First-principles data

* MgZn7O8 (space group Cm, monoclinic), biaxial ε∥ = -0.8%, (100) plane: DFT-r2SCAN maximum distance from O to its first-shell neighbors 1.984 Å, lattice strain perpendicular to the (100) planes 0.950 %
* TiV2NbO8 (space group P2/m, monoclinic), at 7.5 GPa: DFT-r2SCAN maximum distance from O to its first-shell neighbors 2.032 Å, change in cell volume -2.995 %
* Cu2O (space group Imma, orthorhombic): DFT-r2SCAN maximum distance from O to its first-shell neighbors 1.870 Å
* β-Li3TaO4 (space group C2/c, monoclinic), under uniaxial strain of +2% in the [001] direction: DFT-HSE06 maximum distance from O to its first-shell neighbors 2.271 Å, average strain perpendicular to the loading direction -0.611 %
* N-Nb2O5 (space group C2/m, monoclinic), biaxial ε∥ = -3.6%, (001) plane: DFT-HSE06 maximum distance from O to its first-shell neighbors 1.966 Å, lattice strain perpendicular to the (001) planes 1.428 %
* α-PbO2, at 4 GPa: DFT-r2SCAN maximum distance from O to its first-shell neighbors 2.231 Å, change in cell volume -3.206 %
* SrSnO3 (space group Imma, orthorhombic), at 5 GPa: DFT-HSE06 maximum distance from O to its first-shell neighbors 2.037 Å, change in cell volume -2.827 %
* Ti9O17 (space group P-1), +2% biaxial strain in the (010) plane: DFT-r2SCAN maximum distance from O to its first-shell neighbors 2.203 Å, lattice strain perpendicular to the (010) planes -1.427 %